According to HISS, an O vacancy near the interface of amorphous Al₂O₃ on cubic bixbyite In₂O₃(001) (5.2 Å into the amorphous Al2O3 from interface 1) (remark: one site in one model; one charge is only metastable; the defect moves or rebonds away from this site; a lower structure may be missing; the same calculation in HSE06 missed its lab check) has a (+2/+1) charge-transition level measured from the valence-band top of bixbyite In₂O₃ of 5.66 eV and a (+2/0) charge-transition level measured from the valence-band top of bixbyite In₂O₃ of 5.28 eV.

At the r2SCAN level, Se_N at an interfacial N dangling bond with Si2Ga back-bonds in Si₃N₄ on the polar faces of GaN (1.4 Å into the amorphous Si3N4 from interface 1, the Ga face, (0001), of GaN against Si3N4) (remark: one site in one model; shallow levels aren't counted) shows a thermodynamically stable charge state for all Fermi levels in the GaN gap of 0.00 e.

At the r2SCAN level, a Zn atom (bonded to 5 O; to 4 O without the defect; 3.30 Å from the defect) at interstitial H (charge +1; as a hydroxyl; nearest metals Ga at 2.4 Å, Zn at 2.5 Å, Ga at 3.0 Å, Ga at 3.1 Å and Ga at 3.2 Å) in amorphous gallium-zinc oxide (5:1 Ga:Zn) (remark: not checked against measurements; a learned potential made the glass; without the cell's charged background, about 0.2 eV higher per unit of positive charge; with the core hole its sign may differ) shows an initial-state Zn 1s core-level binding energy shift relative to the Zn average in the defect-free film of 0.24 eV and an initial-state Zn 1s core-level shift (CLS) from the same atom's binding energy in the pristine structure of -0.20 eV.

According to r2SCAN, Ru(Al) in cubic AlP (charge +1) has a Ru self-force constant (same in all directions) of 18.0 eV/Å².

According to r2SCAN + Kubo-Greenwood on PBEsol geometries, Hf randomly substituted for Cu in Cu (Fm3̄m) (12.0 per 100 lattice sites, atoms at rest, averaged over directions) has an electrical resistivity in the T → 0 limit of 106 uOhm cm and a specific residual resistivity of the defects ρ_0/c of 8.8 μΩ cm per % of sites.

According to r2SCAN, a free-standing [110] NW (diameter 0.64 nm) of Mo₃Si (Pm3̄n) (15 atoms per repeat, as Mo11Si4) (remark: magnetic here, unlike the bulk, perhaps spuriously) has a mean relative bond-length change Δd/d_0 on relaxing the ideal bulk-truncated structure of -3.3 % and a max. NW cross-sectional width (nucleus to nucleus) of 5.2 Å.

At the r2SCAN+rVV10 level, the band of the umbrella of CH3 bonded to three Ru (one mode per cell) at the reacting site after the step SiMe3* → SiMe2* + Me* (earlier: SiMe3(NMe2) dissociates at its bond to NMe2) on bare (0001)-oriented Ru (1.0 nm² cell) (remark: such values missed their lab check in r2SCAN+rVV10; the product may have lower forms) shows a harmonic vibrational frequency of 1172 cm^-1 and a harmonic wavenumber after deuteration (H → D) of 882 cm^-1.

At the HSE06 ΔSCF on r2SCAN geometries level, the P(Ge)–Y(Ge) pair in α-quartz GeO₂ (charge 0, atom: P with 4 O at 1.49 to 1.57 Å, part of the defect) (remark: such values missed their lab check, which had only other elements) shows a ΔE_B(P 2p) relative to P_Ge (q = +1) of -1.17 eV.

According to r2SCAN molecular dynamics, one impact of a neutral 15 eV Ar atom on H-terminated Si(100)-(2×1) (one H per dimer atom) (incident along the normal, aimed at a point 0.1 Å from the middle of the widest gap between the top atoms, on a line that passes 1.91 Å from Si 1.2 Å below the top and 0.15 Å from Si 2.5 Å below the top, slab at 0 K, depths below the host's highest atom, negative above it) (remark: one trajectory, not a mean) has a nearest-neighbor distance of the projectile at t = 1.3 fs of 3.04 Å, a nearest-neighbor distance of the projectile at t = 8.9 fs of 2.82 Å, a nearest-neighbor distance of the projectile at t = 16.6 fs of 2.76 Å, a nearest-neighbor distance of the projectile at t = 24.3 fs of 2.82 Å, a nearest-neighbor distance of the projectile at t = 32.3 fs of 2.42 Å and a nearest-neighbor distance of the projectile at t = 41.5 fs of 2.08 Å.

At the PBEsol ΔSCF on r2SCAN geometries level, a Si atom (bonded to 3 O at 1.63 to 1.65 Å and 1 N at 1.69 Å; bonded to the added N; 2.9 Å into the amorphous SiO2 from the electrode's outer plane) at interstitial N (2.0 Å into the amorphous SiO2 from the electrode's outer plane) in a stack of a-SiO₂ between two TaN(001) contacts (4.0 extra O/nm²) (remark: atoms' shifts narrowly missed their lab check; one small model of the interface; atoms move off their sites; the oxide's binding energies are probably too high) shows a Si 2p CEBE (zero at E_F, scale calibrated to one measured line) of 101.85 eV.

At the PBE0-D3(BJ)//ωB97X-D3(BJ) level, the gas-phase ligand exchange CoCl2 + Al(N(CH3)2)3 → Co(N(CH3)2)Cl + Al(N(CH3)2)2Cl (remark: not checked against measurements) shows an enthalpy change of the reaction at 298 K of -9.1 kJ mol⁻¹.

At the LAK on r2SCAN geometries level, an H atom (neighbours In at 1.84 Å (which has 5 O), Ga at 1.89 Å (5 O); nearest O at 2.35 and 2.48 Å) at interstitial H (charge -1; as H on metal; nearest metals In at 1.8 Å, Ga at 1.9 Å, Ga at 2.7 Å, Ga at 3.2 Å and In at 3.2 Å) in amorphous phase of In-Ga-Zn-O with 2:1:1 cation stoichiometry (remark: such values missed their lab check, which had only other elements; a learned potential made the glass; the structure isn't a minimum in HSE06; usually not the lowest form at this charge; includes a lasting rearrangement of the glass) shows a ²H quadrupolar coupling constant (C_Q) of 0.061 MHz and a quadrupolar asymmetry parameter η_Q of 0.23.

According to harmonic transition-state theory on RPBE//rev-vdW-DF2, the reaction Al(CH3CH(CH2)CH3)2(Cp)* → Al(CH3CH(CH2)CH3)2* + (Cp)* on Al/Cu-terminated θ-CuAl2(101) (remark: only an estimate, as no saddle converged; the reactant is unbound in this method, so this means little) has a log10 k_f(200 °C) in s⁻¹ of 9.2, a log10 k_f(300 °C) in s⁻¹ of 9.8 and a log10 k_f(400 °C) in s⁻¹ of 10.3.

According to HSE06, Ca(Al) in ordered Ga₀.₁₂₅Al₀.₈₇₅N (Cm) (an ordered alloy, on the 2a site with 4 N neighbours at a mean 1.90 Å) (remark: a lower state may be missing; the host's gap may be too narrow; not checked against measurements) has a trap level E_t − E_v (+1/0) of 0.40 eV, a trap depth E_c − E_t (+1/0) of 4.83 eV, a trap level E_t − E_v (0/-1) of 0.95 eV and a trap depth E_c − E_t (0/-1) of 4.28 eV.

At the ωB97X-D3(BJ) level, gaseous Hf(SiCl3)F3 shows an electric dipole moment of 1.00 D.

At the DD-PBE0 on HSE06 geometries level, Mo(Si) in 4H-SiC (4H polytype, charge +1, spin 1/2, on the quasi-cubic site of Si, about Cs symmetry, nucleus: Si with 4 C at 1.87 to 1.90 Å, 3.08 Å from the atom with the most spin, mean of 2 alike) shows a N↑ − N↓ in the atom's Voronoi cell of 0.015 electrons.

According to HSE06, Pd(Ti) in rutile (TiO₂) (charge -2, spin 1, about D2h symmetry, nucleus: O with 3 Ti at 1.95 to 1.96 Å, 4.55 Å from the atom with the most spin, mean of 2 alike) has a ¹⁷O A-tensor eigenvalue of smallest magnitude of -0.29 MHz, a ¹⁷O HFC principal value A_ii (second largest in magnitude) of -0.47 MHz, a principal component of A(¹⁷O) with the largest absolute value of -1.63 MHz and a core-polarisation term of the isotropic ¹⁷O HFCC of -0.01 MHz.

At the r2SCAN+rVV10//rev-vdW-DF2 level, AlH(CH3) adsorbed on Al/Sc-terminated Al3Sc(111) precovered with 8.6 Cl per nm² (1.16 nm² cell) (remark: the same calculation in rev-vdW-DF2 missed its lab check on clean surfaces; an adsorbed state may be short-lived; it binds differently on the clean surface) shows a change in E_ads with respect to the pristine surface (positive = less strongly bound) of 0.30 eV.

According to r2SCAN+rVV10, Be/Si co-substituted AlN in the layered hexagonal phase, kept flat, with cation-site fractions of 8.33% and 8.33%, respectively (stress-free, one quasi-random Al40Be4Si4N48 cell) has an average effective coordination number of Al of 4.6, an average bond distance of Al to its bonded neighbors of 1.932 Å, an average effective coordination number of Be of 3.5, an average bond distance of Be to its bonded neighbors of 1.816 Å, an average effective coordination number of Si of 4.4 and an average bond distance of Si to its bonded neighbors of 1.821 Å.

At the HSE06 level, an O vacancy near the interface of HfO2/SiO2 on Si(001) (0.4 Å into the amorphous SiO2 from interface 3, the second interface of SiO2 with HfO2, at a site bonded to 2 Hf + 1 Si) (remark: one site in one model) shows a total spin magnetic moment (q = 0) of 0.00 μ_B and a shortest distance between neighbouring atoms across the vacancy, Si-Hf, charge state 0 of 2.97 Å.

At the rev-vdW-DF2 level, Al(CH3)2 adsorbed on Al-terminated RuAl(100) precovered with 1.9 chd per nm² (1.61 nm² cell, chd: 1,3-cyclohexadiene) (remark: the program warned about an electronic state) shows a shortest Al-Ru distance (adsorbate Al, surface Ru) of 2.53 Å, a minimum Al-Al bond length between adsorbate and surface of 2.61 Å, a shortest C-Al distance (adsorbate C, surface Al) of 2.37 Å, a maximum Al-C bond length within the adsorbate of 2.10 Å and a maximum C-H bond length within the adsorbate of 1.11 Å.

According to ωB97M-V/SMD//B3LYP-D4 with 12 explicit outer waters and a learned potential's vibrations, the aqueous conversion of [VOF3(OH)]²⁻ (trigonal bipyramidal, doublet) to [VOF3(OH)(H2O)]²⁻ (octahedral, doublet) (balanced by liquid water) (remark: not checked against measurements; unsure by about 10 kJ/mol) has a standard Gibbs energy change (ΔG°, 25 °C) of 1.0 kJ mol⁻¹.

At the r2SCAN+rVV10 level, the band of the bend of CH bonded to two C and Hf (mixed with the C-C stretch of CH bonded to two C and Hf; the highest in wavenumber of 6 such; 4 modes per cell) at the reacting site after the step O-H* + HfCp2Cl2 → O-Hf(C5H5)2Cl* + HCl on (1̄11) facet of monoclinic HfO₂ hydroxylated to 2.3 terminal and 2.3 bridging OH sites per nm² (1.3 nm² cell) (remark: not checked against measurements; the product may have lower forms) shows an IR band intensity per simulation cell (electric field along the surface normal) of 2.4 km/mol.

According to TASK, substitutional C on the Si site near the interface of SiO₂ on the polar faces of 4H-SiC, model 3 (1.6 Å into the 4H-SiC from interface 2, the C face, (000-1), of 4H-SiC against SiO2, at a site bonded to 4 C) (remark: one site in one model; one charge is only metastable; the same calculation in HSE06 missed its lab check) has a trap energy E_T − E_V for the +2/+1 transition, with E_V of 4H-SiC of -0.08 eV, a trap energy E_T − E_V for the +2/0 transition, with E_V of 4H-SiC of -0.07 eV, a trap energy E_T − E_V for the +1/0 transition, with E_V of 4H-SiC of -0.07 eV and a trap energy E_T − E_V for the 0/-1 transition, with E_V of 4H-SiC of 3.03 eV.

At the ωB97M-V/SMD//B3LYP-D4 level, the second transition state in the aqueous cleavage of the Ge-O bond of Ge(OH)F2-OSiH3 (a cluster model of SiGe's oxide) by HF with H3O⁺ (3 further explicit waters, etchant at 1 mol/L, its parts already together, associative path; at this point: Ge-O forms and H transfer) shows a Wiberg bond index (WBI) for the Ge-O bond to the departing group of 0.58, an IAO-derived charge of the germanium center of 1.86 e, an IAO-derived partial atomic charge on the O being displaced of -0.96 e and a bond order (Wiberg) of the nascent Ge–O bond of 0.07.

According to rev-vdW-DF2, an ordered monolayer of the phosphonic acid C12H27O3P (R-PO(OH)2 → RPO3H* + ½ H2, R = dodecyl) on bare WC(0001), ending in W (remark: this kind of calculation missed its lab check) has an optimal packing density among 3.42, 3.9 and 4.55 (lowest energy per molecule) of 4.55 molecules/nm².

At the r2SCAN+rVV10 level, Sr-site-substituted SrZrO₃ in the perovskite structure (1 Cd per 8 f.u.) (stress-free, space group Pm, pseudocubic axes a ≤ b ≤ c) (remark: not checked against measurements; the cell is polar, so this may be a frozen ferroelectric's response; includes local shifts around the defects) shows an ionic polarization P_ion (nominal charges) of 2.3 μC/cm².

At the HSE06 ΔSCF on r2SCAN+rVV10 geometries level, an In atom (bonded to 3 C, and to N of the surface) of intact adsorbed InMe3 on β-Si3N4(10-10) with 4.5 NH2 and 4.5 NH per nm² (coverage 0.76 per nm²) (remark: its lab check passed, but had no case like this; its calibration, in a metal, may not carry over) shows an In 3d5/2 BE (vs. E_vac of the adsorbate-free surface, one-point calibration to experiment) of 448.00 eV.

At the RPBE on r2SCAN geometries level, Fe on Ta's site in TaB2 (P6/mmm) (remark: not checked against measurements) shows a dissolution energy of Fe with elemental bulk Fe and Ta as reference states of 1.00 eV.

At the rev-vdW-DF2 level, the elementary step N₂O* → N₂* + O* on O-covered Mo(110) with 10.7 preadsorbed O atoms per nm² (1.12 nm² cell) (remark: the layer has a lower arrangement that the search missed; the layer rearranges into a higher form than its reference, and a lower one may exist) shows a N-O bond length in the transition state (breaking bond) of 1.67 Å, a modulus of the imaginary harmonic frequency of the transition structure on a rigid slab of 396 cm^-1, a net Bader charge on the adsorbate in the activated complex of -1.51 e and a zero-point energy correction to the forward activation energy of -0.04 eV.

At the HSE06 on r2SCAN+rVV10 geometries level, Ca-alloyed rock-salt BaO containing 2 Ca in place of Ba per 16 formula units (one quasi-random cell, stress-free, space group Fmmm) (remark: not checked against measurements; its symmetry isn't settled) shows a computed E_gap of 3.3 eV.

At the r2SCAN level, W(B) in c-BP (neutral, 1 unpaired electron) (remark: rough, as its electronic state depends on the k-points; the force constants are rough; sensitive to a small gap between the defect's levels) shows a radial force constant k_r between W and each of its 4 nearest P neighbours of 19.6 eV/Å².